Compound	Space group	System	Method	Result
Rb3CrO4	I-42m	-	PBEsol	density of states within about 0.2 eV of the Fermi level 0.591 states/eV per atom; spin polarisation near the Fermi level 100 %; largest spin moment on one atom 0.861 μB
Ba2PtO2F2	I4/mmm	-3.6% biaxial strain in the (110) plane, other dimensions held	LDA	density of states within about 0.2 eV of the Fermi level 0.391 states/eV per atom
NbV2As	Cmcm	-	r2SCAN	density of states within about 0.2 eV of the Fermi level 0.615 states/eV per atom
TaFe7	Fm-3m	on the lattice of TaPd7	PBEsol+SOC	density of states within about 0.2 eV of the Fermi level 1.327 states/eV per atom; largest spin moment on one atom 2.987 μB; largest orbital moment on one atom, in size 0.127 μB